| formula | case | theory | remark | result |
|---|---|---|---|---|
| amorphous InGaZnO4 of low density (4.75 g/cm³) | In atom (bonded to 4 O and 1 H; to 5 O without the defect; 2.14 Å from the defect) at an O vacancy holding one H (charge +1; as H on metal; the missing O was bonded to 3 In; nearest metals In at 1.9 Å, In at 2.1 Å, In at 2.1 Å, Zn at 3.2 Å and Zn at 3.4 Å) | LAK on r2SCAN geometries | such values missed their lab check, which had only other elements; a learned potential made the glass | C_Q(¹¹⁵In) 316 MHz |
| m-phase ZrO2 (P21/c) with a cerium content of 6.25% of all cations | epitaxially strained to the (111) plane of the polar phase at +1% biaxial strain, in its own lowest-energy orientation, single Zr30Ce2O64 SQS | r2SCAN+rVV10 | - | average QTAIM atomic charge of Ce 2.40 e; average QTAIM atomic charge of Zr 2.68 e; average QTAIM atomic charge of O -1.33 e |
| aqueous conversion of [Mn(H2O)6]²⁺ (octahedral, sextet) to [Mn(H2O)5]²⁺ (trigonal bipyramidal, sextet) | any H2O consumed or released counted as liquid water | LC-ωPBE-D3(BJ)/SMD//B3LYP-D4 with no outer waters | not checked against measurements | change in standard Gibbs free energy at 25 °C 13.6 kJ/mol |
| a-Al2O3 with a surface OH coverage of 7.2 per nm² | MoO2Cl2 adsorbed on a full inhibitor layer of 1,2-ethanedithiol (bound by ethanedithiol + OH* → C2H5S2* + H2O; 2.7 per nm²), less one molecule per cell,, slab cell with a surface area of 1.11 nm² | ωB97M-V//r2SCAN+rVV10 | not checked against measurements; one patch of a glass that a learned potential made; the slab has a lower form | molecular adsorption energy (negative if bound) -1.41 eV |
| W(110) + 21.2 H/nm² (adsorbed on the bare surface) | A = 0.85 nm² per surface cell | r2SCAN+rVV10 | from a provisional projection | mean ICOHP per H–W bond, added H with 2 W neighbours -2.12 eV; mean H-W bond order (ICOBI) for added H bonded to 2 W 0.32 |
| complex of Nb_W and a nearby H adatom in unsupported monolayer 2H-WS2 | - | DFT-HSE06 | the same atoms are lower as another defect; not checked against measurements | formation energy when neutral (from bcc Nb, H2 gas and bcc W) -0.42 eV |
| polar orthorhombic (Pca21) ZrO2 with Al on 12.5% of the cation sites and F on 6.25% of the anion sites | stress-free, one quasi-random Zr28Al4O60F4 cell, uniform polarization reversal through the tetragonal structure | HSE06 on r2SCAN+rVV10 geometries | not checked against measurements; the polar phase is strongly distorted; a more distorted form of the stress-free polar phase is lower | energy barrier to polarisation reversal, ΔEb 33.9 meV per formula unit |
| product complex for the gas-phase ligand-exchange reaction SnCl4 + Zn(C2H5)2 → Sn(C2H5)Cl3 + Zn(C2H5)Cl | total electron spin 0 | ωB97X-D3(BJ) | - | zinc–chlorine distance for the bond that the reaction forms 2.19 Å; Zn-Cl Mayer bond order (bond formed by the reaction) 0.80 |
| clean Ir(111) surface | C atom (bonded to H, C and N, and to Ir of the surface; one of 2 alike) of intact adsorbed pyrrole, adsorbate coverage of 0.98 per nm² | PBEsol ΔSCF on r2SCAN+rVV10 geometries | not checked against measurements | core-level C 1s binding-energy shift (relative to C bonded to H, N and C in gaseous pyrrole, after adding the adsorbate-free surface's work function) 0.31 eV |
| reaction Ti(NH2)CpCl3* → TiCpCl3* + NH2* on N/Ti-terminated TiN(100) | - | rev-vdW-DF2 | this method puts whole depositions too far uphill | ΔrE for separately adsorbed species 1.24 eV |
| elementary step SiFCH3* → CH3* + SiF* over the Si termination of hexagonal MoSi2(10-11) | - | RPBE//rev-vdW-DF2 | - | activation energy from the adsorbed reactant 1.20 eV |
| tetragonal (P42/nmc) ZrO2 | stress-free | r2SCAN+rVV10 | - | V/N_cation 33.58 Å³ |
| the aqueous equilibrium [Ni(H2O)6]²⁺ + C2H4O7P2⁴⁻ ⇌ [Ni(C2H4O7P2)(H2O)4]²⁻ + 2 H2O | ligand, in any protonation state: 1-hydroxyethane-1,1-diphosphonate | LC-ωPBE-D3(BJ)/SMD//B3LYP-D4 with no outer waters | the same calculation in ωB97M-V/SMD missed its lab check; the method's mean absolute error on like measurements is 8.8 log units | binding constant expressed as log10 K at 25 °C 30.8 |
| gas-phase reaction GeMe3(nBu) → GeMe3 + nBu | - | ωB97M-V//PBE0-D3(BJ) | - | bond dissociation enthalpy (BDE) at 298 K 322.8 kJ/mol; free energy change ΔG for the reaction at 298 K, 1 bar 265 kJ/mol; free energy change ΔG for the reaction at 500 K, 1 bar 224 kJ/mol; free energy change ΔG for the reaction at 700 K, 1 bar 183 kJ/mol |
| Au + Hg system (two neutral atoms in free space) | lowest-lying state found, unrestricted orbitals | scalar-relativistic r2SCAN | - | mean-square total spin ⟨S²⟩ at a distance of 1 Å 0.76; mean-square total spin ⟨S²⟩ at a distance of 1.1 Å 3.76; mean-square total spin ⟨S²⟩ at a distance of 1.2 Å 1.31; mean-square total spin ⟨S²⟩ at a distance of 1.3 Å 0.76; mean-square total spin ⟨S²⟩ at a distance of 1.4 Å 0.76; mean-square total spin ⟨S²⟩ at a distance of 1.5 Å 0.76 |
| the reaction TaI5* + Si* → TaI4* + SiI* on Si-terminated TaSi2(10-12) | - | harmonic transition-state theory on rev-vdW-DF2 | this method missed its lab check on barriers; a lower path, on which other bonds change too, may exist; the barrier may be far too high, as the path may not begin at the reactant's lowest pose | log10 of the forward reaction rate per site in s⁻¹ at unit coverages and 200 °C 2.9; log10 of the forward reaction rate per site in s⁻¹ at unit coverages and 300 °C 4.7; log10 of the forward reaction rate per site in s⁻¹ at unit coverages and 400 °C 5.9; log10 of the backward rate constant in site⁻¹ s⁻¹ at 300 °C and unit coverages -4.7 |
| bare p(2×2) buckled-dimer (100) surface of silicon modified by adding 6.8 fluorine atoms per square nanometer | recoil ejection of SiF from the surface, whole SiF group kicked along the outward surface normal, 3 Si–Si bonds to the surface, group's Si atom 1.51 Å below the topmost atom, 1.18 nm² cell, 0 K | PBEsol on r2SCAN geometries | the same calculation in r2SCAN missed its lab check on differences between elements' cohesive energies | unrelaxed binding energy of SiF (cost of removal as a neutral unit, all atoms fixed) 6.13 eV |
| a Si dangling bond (backed by three C) near the interface of SiO2 on the polar faces of 4H-SiC | 0.8 Å into the 4H-SiC from interface 1, the Si face, (0001), of 4H-SiC against SiO2, total charge 0, reaction: Si-H → bare Si + H in a nearby bond | HISS | one path at one site in one model; the bonds that change differ from those named; an end point may not be fully relaxed; the path dips below its end; a lower spin state wasn't relaxed; the same calculation in HSE06 missed its lab check | reverse activation energy 1.92 eV |
| AlN(0001) slab in which three of every four top aluminum atoms carry NH2 and the fourth carries NH3 | reaction N-H* + HfI4 → N-HfI3* + HI, 1.00 nm² periodic slab, gas held at 10 Pa | transition-state theory on HSE06-D3(BJ)//r2SCAN+rVV10 | r2SCAN+rVV10 missed its lab check on sticking probabilities; the adsorbed by-product has given its proton to another atom; the polar slab has an unscreened field | log kb (base 10, backward reaction, s⁻¹) at 250 °C 9.9 |
| Ni | substitutional Mn (Mn(Ni)) | RPBE | this method missed its lab check | ΔE^f (hydrostatic, ΔV/V0 = -1.5%) 36 meV; ΔE^f (hydrostatic, ΔV/V0 = +1.5%) -36 meV; E_f(ε) − E_f(0) for biaxial strain ε = -2% in the (111) plane 74 meV; E_f(ε) − E_f(0) for biaxial strain ε = +2% in the (111) plane -62 meV; strain-induced shift in formation energy, uniaxial stress along [100], ε = -1% 7 meV; strain-induced shift in formation energy, uniaxial stress along [100], ε = +1% -7 meV |
| restructured variant of non-crystalline Si3N4 carrying both NH and F | one impact of a neutral 50 eV Ar atom, incident along the normal, on a line that passes 1.77 Å from H 0.7 Å above the top and 1.30 Å from N at the top, slab at 0 K | r2SCAN molecular dynamics | the total energy wasn't well conserved; one trajectory, not a mean; a learned potential made the glass | end-of-run kinetic energy of the non-escaping atoms at t = 351 fs 11.31 eV; net potential energy gained by the end of the 351 fs simulation 14.08 eV; energy lost to the surrounding solid (modeled as damping) by the end of the simulation at 351 fs 22.79 eV |
| a-TiO2 | one H2 molecule, at the migration bottleneck of one glass model, inside a ring with 5 Ti and 5 O members, centred 1.11 Å from the nearest atom before gas insertion, tightest contact 1.98 Å from guest H to host O | r2SCAN on r2SCAN+rVV10 geometries | not checked against measurements; a learned potential made the glass; for the intact gas, which may also react with the glass | ETS − E_gas for permeation (TS: highest point of the easiest path through the glass, gas: free-gas reference state) 1.57 eV; energy barrier for diffusion along the easiest path through the glass (highest point minus lowest-energy site) 1.27 eV |
| decomposition of adsorbed CCCC to adsorbed CCC and adsorbed atomic carbon on the Rh(211) surface | - | rev-vdW-DF2 | not checked against measurements | ΔrE for separately adsorbed species -0.30 eV |
| O-covered Mo(110) (0.50 ML, threefold sites, 2×1) | C atom (in C2H6N; bonded to 3 H and N; one of 2 alike) of reacted HfCp(NMe2)3 (split into C9H17HfN2 (on Mo and O) and C2H6N (on Mo)), adsorbate coverage of 0.89 per nm² | r2SCAN on r2SCAN+rVV10 geometries | other products may be lower | Bader charge on C in the ground state 0.28 e; Bader charge of C with the core hole (hole charge included) -0.78 e; screening electrons gained by the adsorbate with the core hole (Bader count, which overstates charge transfer) 0.52; CLS_max − CLS_min for C 1s over like atoms (initial state) 0.19 eV |
| one Br atom filling a single Ni vacancy 3.3 Å beneath the Ni/Si-terminated (010) facet of NiSi | b < a < c setting | rev-vdW-DF2 | metastable, as a structure with a displaced host atom lies lower | vertical position of Br above the clean surface's outermost atoms -3.06 Å; Br displacement from the ideal lattice site 0.70 Å; distance between Br and the closest Ni atom 2.29 Å; distance between Br and the closest Si atom 2.47 Å; Bader charge on Br -0.57 e; Δr_max (host atoms) 0.92 Å |
| the reaction Ir(CH2CHCH2)* → Ir(CH2CHCH)* + H* on Al/Ir-terminated IrAl(110) | - | RPBE//rev-vdW-DF2 | - | activation energy from the adsorbed reactant 0.93 eV |
| cubic Y2O3 | F–H defect pair (F(O)–H(i)), defect charge of 0 | DFT-r2SCAN | such values missed their lab check, which had only other elements | initial-state Y 3d BE shift vs. pristine bulk (one atom, 0.5 Å from defect center) 0.10 eV; initial-state Y 3d BE shift vs. pristine bulk (one atom, 3.6 Å from defect center) -0.02 eV; initial-state Y 3d BE shift vs. pristine bulk (one atom, 3.7 Å from defect center) 0.32 eV; initial-state Y 3d BE shift vs. pristine bulk (one atom, 3.8 Å from defect center) -0.01 eV; initial-state Y 3d BE shift vs. pristine bulk (one atom, 3.9 Å from defect center) 0.29 eV; initial-state Y 3d BE shift vs. pristine bulk (one atom at 4.0 Å from the defect center, lower-valued of 2 distinct environments there) -0.05 eV |
| substitutional P at the Si site 1.9 Å below the Co/Si-terminated CoSi2(110) surface | - | BEEF-vdW on rescaled rev-vdW-DF2 geometries | the same calculation in rev-vdW-DF2 missed its lab check on pure metals | ΔE_sub (P from PH3(g) − 3/2 H2(g), Si to Si(s)) 0.03 eV; seg. energy (ref. like site at depth 3.8 Å, negative favors this site) 0.07 eV |
| gaseous IrH | name: iridium monohydride | binary-encounter-Bethe (BEB) theory on Hartree-Fock orbitals with an ωB97M-V threshold | not checked against measurements; Hartree-Fock's electronic state may differ from DFT's | total electron-impact ionization cross section Q_ion(70 eV) 7.48 Å²; total electron-impact ionization cross section Q_ion(100 eV) 7.15 Å²; total electron-impact ionization cross section Q_ion(200 eV) 5.64 Å²; total electron-impact ionization cross section Q_ion(500 eV) 3.32 Å²; total electron-impact ionization cross section Q_ion(1000 eV) 2.02 Å² |
| P42/nmc tetragonal HfO2, Gd on 12.5% of cation sites, compensating O vacancies on 3.12% of O sites | no applied stress, one SQS realization with cell contents Hf28Gd4O62 | DFT-PBEsol | the same calculation in r2SCAN+rVV10 missed its lab check; the tetragonal cell is distorted, and is tetragonal only on average; the cell is held, and may deform if free | mean static k value at fixed strain 40.2; smallest eigenvalue of the static εr tensor at zero strain change 30.0; second-largest principal static permittivity at constant strain 32.4; greatest principal value of the static relative permittivity tensor at zero strain change 58.0 |
| transition state for formation of MoO(SiH3)Cl2 and SiH3Cl from MoOCl3 and Si2H6 by homogeneous vapor-phase silylation | doublet-state reaction | ωB97X-D3(BJ) | - | interatomic distance R(Mo-Cl) of the cleaving bond 2.40 Å; bond order (Mayer) of the Mo–Cl bond undergoing cleavage 0.72; length of the breaking Si–Si bond 2.64 Å; Mayer bond order of the breaking Si-Si bond 0.43; distance between the Mo and Si atoms of the bond being made 2.61 Å; BO_Mayer(Mo–Si) of the forming bond 0.67 |
| a-HfO2 with a surface OH coverage of 6.7 per nm² | reaction [C4H9N]H* + HfCp(NMe2)3 → [C4H9N]Hf(C5H5)(NMe2)2* + HNMe2 (HfCp(NMe2)3 = (cyclopentadienyl)tris(dimethylamido)hafnium) at a full inhibitor layer of butylamine (bound by BuNH2 + OH* → C4H10N* + H2O; 4.2 per nm²), 1.19 nm² periodic slab, gas held at 10 Pa | transition-state theory on HSE06-D3(BJ)//r2SCAN+rVV10 | not checked against measurements; a higher saddle may lie on the way; one patch of a glass that a learned potential made; with estimated vibrations | lg(r_net / s⁻¹) per site, competing pathways excluded, T = 150 °C -35.6; lg(r_net / s⁻¹) per site, competing pathways excluded, T = 250 °C -30.1; lg(r_net / s⁻¹) per site, competing pathways excluded, T = 350 °C -26.4 |